Calculated properties

* gaseous GeO2, name: germanium dioxide: binary-encounter-Bethe (BEB) theory on G0W0 levels//ωB97X-D3(BJ) (remark: not checked against measurements) electron energy at which the ionization cross section peaks 84 eV
* gaseous CH, name: methylidyne: binary-encounter-Bethe (BEB) theory on G0W0 levels//ωB97X-D3(BJ) (remark: not checked against measurements) electron energy at which the ionization cross section peaks 70 eV
* gaseous ZnBrI, name: bromoiodozinc: binary-encounter-Bethe (BEB) theory on G0W0 levels//ωB97X-D3(BJ) (remark: not checked against measurements) electron energy at which the ionization cross section peaks 62 eV
* gaseous As(SMe)3, name: tris(methanethiolato)arsine: binary-encounter-Bethe (BEB) theory on G0W0 levels//ωB97X-D3(BJ) (remark: not checked against measurements) electron energy at which the ionization cross section peaks 62 eV